- ZnCu$_{2}$SiTe$_{4}$ (space group I-42m), under an applied pressure of 4 GPa: DFT-PBEsol a 5.829 Å, unit-cell parameter c 11.56 Å, D$_{calc}$ 6.179 g/cm3, average nearest-neighbour interatomic distance 2.499 Å, average distance from the Zn site to its 4 nearest neighbors 2.595 Å; vs experiment: ZnCu2SiTe4 (stannite, I-42m) at ambient pressure: density 5.77 g/cm³ (300 K, X-ray); ZnCu2SiTe4 (tetragonal, I-42m) at ambient pressure: a = 5.98, c = 11.78 Å